low-density a-InGaZnO4 model with ρ = 5.53 g·cm⁻³, O atom (bonded to 2 In and 2 Ga; to 3 In and 1 Ga without the defect; 3.01 Å from the defect) at an O vacancy holding one H (charge -1; as H on metal; the missing O was bonded to 2 In, 1 Ga and 1 Zn; nearest metals Zn at 1.6 Å, In at 2.0 Å, In at 2.7 Å, Ga at 3.3 Å and Zn at 3.4 Å)
functional: HSE06 on r²SCAN geometries
remark: such values missed their lab check; a learned potential made the glass; metals trap two of the electrons, and in HSE06 such forms are almost never as stable as charge +1; includes a lasting rearrangement of the glass
quadrupole coupling C_Q of ¹⁷O: -3.95 MHz